| Compound | Case | Theory | Remark | Reaction energy relative to isolated adsorbed species, without coadsorbate interactions [eV] |
|---|---|---|---|---|
| the reaction HCOOH* → HCO* + OH* on Mo(110) precovered with 1.1 PhMe per nm² | 1.75 nm² cell | RPBE//rev-vdW-DF2 | not checked against measurements | -1.37 |